Q: What does HISS give for V10Mo [C2/m]?
A: The calculated Eg is 0.0 eV.

Q: What does PET-MAD-S 1.6 (machine-learned potential) give for Zr3GeS2Se6 [#1] (remark: doubtful: it includes the strain energy of another functional's geometry)?
A: The excess enthalpy over a mechanical mixture of P-1 Zr2SSe3 and P-1 Ge2SSe3 is 49.13 meV/atom.

Q: What does Hartree-Fock give for BaSr3Sn2Te6 [#1] (remark: doubtful: it includes the strain energy of another functional's geometry)?
A: The excess enthalpy over a mechanical mixture of C2/c Ba2SnTe3 and C2/c Sr2SnTe3 is -1.510 meV/atom.

Task: estimate the MACE-MPA-0 (machine-learned potential) result for VO2 [C2/m].
Answer: GH 53.83 GPa, VRH-averaged elastic modulus E 144.2 GPa, polycrystalline Poisson's ratio ν (Hill average) 0.340, longitudinal sound speed in the polycrystalline material 7.280 km/s, transverse elastic wave velocity in the polycrystal 3.587 km/s and Debye temperature (elastic) 539.6 K
When VO2.00 (alloy) is measured, the Debye temperature is 700 K (powder, calorimetric, from heat capacity at 150 K, semiconducting phase).

Q: What does r²SCAN give for a (11-20) film of GdCuO2 (about 7 Å thick (on the ordered crystal's own axes), with Co for the outermost Gd)?
A: The ionisation energy is 5.3 eV.

Q: What does PBEsol give for Fe2Co3Pt [#123]?
A: The density of states within about 0.4 eV of the Fermi energy is 0.853 states/eV per atom, the spin polarization around the Fermi energy is -47.86 % and the maximum spin magnetic moment on a single atom is 2.724 Bohr magnetons.

Task: estimate the optB86b-vdW result for the (110) surface of Sr2ZnPAs [Cmc21] (16.3 Å film).
Answer: calculated Eg 0.7 eV

Task: estimate the HSE06 result for the point defect Rh_{Co} in Sc3CoIn [#194] (1 in 6).
Answer: density of states within about 0.4 eV of the Fermi energy 0.577 states/eV per atom

Q: What does HSE06 give for Co4Pd [R-3m] (remark: doubtful: the cells may be in different spin or electronic states, so their differences needn't come from the stated change)?
A: The density of states within about 0.2 eV of the Fermi energy is 0.557 states/eV per atom, the spin polarization around the Fermi energy is -61.59 % and the maximum spin magnetic moment on a single atom is 2.132 Bohr magnetons.

Q: What does HSE06 give for the (100) facet of Ga6PAs5 [#5] (6.0 Å film)?
A: The mean nearest-neighbor separation is 2.414 Å, the film thickness (nucleus to nucleus) is 4.449 Å and the smallest interatomic separation is 2.376 Å.

Q: What does BLYP give for the (110) facet of ScPtPdIn [#216] (6.9 Å film) (remark: doubtful: it includes the strain energy of another functional's geometry)?
A: The surface energy is 0.8 J/m^2.

Q: What does r²SCAN give for the point defect As_{P} (8-fold site) in MgY2Rh4P3 [#21] (1 in 9)?
A: The density of states within about 0.4 eV of the Fermi energy is 0.408 states/eV per atom.

Task: estimate the HSE06 result for the neutral point defect V_{Br} in FrSnBr3 [#221] (35-atom cell).
Answer: calculated largest spacing between adjacent energy levels near the Fermi level 1.165 eV and calculated electronic gap between occupied and empty levels 0.000 eV

Task: estimate the r2SCAN+SOC result for the point defect Ga_{In} in Sc2InSe [#166] (1 in 7) (remark: doubtful: it includes the strain energy of another functional's geometry).
Answer: substitution energy E_sub -0.1 eV

Task: estimate the OFR2 result for Hf substituting for Ni in Ni [Fm-3m] (1 in 27) (remark: doubtful).
Answer: total spin magnetic moment of the cell 13.94 Bohr magnetons

Q: What does r²SCAN give for the (100) facet of CaRu2C2 [#139] (7.5 Å film)?
A: The mean nearest-neighbor separation is 2.094 Å, the film thickness (nucleus to nucleus) is 6.414 Å and the smallest interatomic separation is 1.901 Å.